{"formula": "rearranged form of amorphous Si3N4 with F and NH, after adsorbing 6.9 HF per nm²", "case": "reaction HF(g) → HF(surface, split or whole), 1.16 nm² cell", "xc": "r2SCAN+rVV10", "remark": "not checked against measurements; a rebuilt layer, which a real surface needn't reach; its edge-sharing tetrahedra may be unusually reactive; one patch of a glass that a learned potential made", "cumulative average reaction energy up to this coverage, starting from zero [eV]": -1.92, "average ΔE of reaction over the coverage range from 5.2 per nm² to the present coverage [eV]": -1.52}
{"formula": "Si(111) with a full OH monolayer on the surface Si atoms, after 0.9 nm⁻² of the OH have been replaced by Cl", "case": "reaction OH(surface) + HCl(g) → Cl(surface) + H2O(g), 1.15 nm² cell", "xc": "r2SCAN+rVV10", "remark": "this method missed its lab check on metals", "cumulative average reaction energy up to this coverage, starting from zero [eV]": -0.20}
{"formula": "Cl-covered Ge(100) at 7.8 Cl atoms/nm², starting from the clean p(2×2) buckled-dimer surface", "case": "reaction Cl(g) → Cl(surface), 1.28 nm² cell", "xc": "r2SCAN+rVV10", "remark": "this method missed its lab check on metals; a rebuilt layer, which a real surface needn't reach", "cumulative average reaction energy up to this coverage, starting from zero [eV]": -3.29}
{"formula": "Ta(110) + 13.0 O/nm² (adsorbed on the bare surface)", "case": "reaction O(g) → O(surface), 0.92 nm² cell", "xc": "rev-vdW-DF2//r2SCAN+rVV10", "remark": "r2SCAN+rVV10 missed its lab check", "cumulative average reaction energy up to this coverage, starting from zero [eV]": -7.77}